First-principles data

MEAM (force field) run on Mo [Im-3m], neutral Mo vacancy, 32-atom cell, from the pure elements finished: defect formation enthalpy ΔHf = 3.2 eV [experiment: Mo (bcc, Im-3m): vacancy formation energy = 3.1 eV]